DFT (PBEsol) run on (101)-oriented alpha-cristobalite SiO2 with 4.9 Q3 Si-OH surface sites per nm², band of the bend of OH bonded to Mg and Si (mixed with the motion of the slab's own bonds; one mode per cell) at the reacting site after the step Mg-O-H* + Hf(NMe2)4 → Mg-O-Hf(NMe2)3* + HNMe2 (earlier: MgCp2 binds at O-H and loses Cp as CpH, then H2O replaces the grafted group's Cp with OH, releasing CpH), 1.6 nm² surface cell (remark: such values missed their lab check in r2SCAN+rVV10; the product may have lower forms) finished: harm. freq. = 1031 cm-1